First-principles data

Crystal & Symmetry & System & Method & Remark & Net spin moment of the cell [μB] & Largest spin moment on one atom [μB] \\
\hline
hexagonal WO$_{3}$ & P6/mmm & Cu$_{W}$ center, 11.1% Cu & LDA+U & doubtful: the moment doesn't fit the electron count, so bands are partly filled on this k-mesh & 3.877 & 0.980 \\
monoclinic WZnO$_{4}$ & - & Ni$_{Zn}$ center, 1 in 4 & r2SCAN+rVV10 & - & 2 & 1.678 \\
In2MnTeO8 & Cmmm & Tl substituting for In, 25% Tl & LDA+U & - & 5.999 & 3.047 \\
MgV2O4 & Imma & Al substituting for Mg, 1 in 4 & HISS & - & 17 & 1.862 \\
beta-V$_{2}$Cu$_{3}$O$_{8}$ & - & Ag$_{Cu}$ center (site 2 of 2), 1 in 6 & BLYP & not the ground state; doubtful: the moment doesn't fit the electron count, so bands are partly filled on this k-mesh & 2.887 & 0.508 \\
TiVO3 & R-3 & Co substituting for Ti, 1 in 8 & r2SCAN+rVV10 & - & 3 & 2.216 \\
YLiCs$_{2}$I$_{6}$ & Fm$\bar{3}$m & V$_{Y}^{0}$ center, 40-atom cell & r2SCAN+rVV10 & doubtful: the moment doesn't fit the electron count, so bands are partly filled on this k-mesh & 1.478 & 0.133 \\
Hg$_{2}$BeTe$_{3}$ & P3m1 & V$_{Hg}^{0}$ center (site 1 of 4), 36-atom cell & PBEsol & doubtful & 0.187 & 0.014 \\
SnTl$_{2}$SrCl$_{6}$ & R3 & Sr$_{Tl}^{0}$ center (site 2 of 2), 30-atom cell & LDA & - & 1 & 0.210 \\
monoclinic MgGaSnN3 & Cc, No. 9 & neutral V_{Sn} defect, calculated in a cell of 36 atoms & r2SCAN+rVV10 & - & 4 & 0.692 \\
NiScLaS$_{3}$ & P2$_{1}$/m & V$_{Ni}^{0}$ center, 24-atom cell & r2SCAN & doubtful & 0.360 & 0.148 \\
VY$_{2}$PO$_{8}$ & I$\bar{4}$m2 & F$_{O}$ center (next to 1 P), 1 in 24 & r2SCAN & - & 1 & 0.680 \\
ordered In$_{0.875}$Ga$_{0.125}$As$_{0.75}$Sb$_{0.25}$ & Pm & V$_{In}^{0}$ center (site 2 of 7), 32-atom cell & PBEsol & doubtful & 0.460 & 0.038 \\
Ba2YTaO6 & I4/m & Ca substituting for Y, 1 in 4 & optB88-vdW & doubtful: the moment doesn't fit the electron count, so bands are partly filled on this k-mesh & 0.556 & 0.035 \\
Na$_{3}$BS$_{3}$ & C2/c & F$_{i}^{0}$ center, 28-atom cell & PBEsol & doubtful & 0.133 & 0.105 \\
IrZnF$_{6}$ & R$\bar{3}$ & Sb$_{Ir}$ center, 1 in 4 & BLYP & - & 2 & 0.460 \\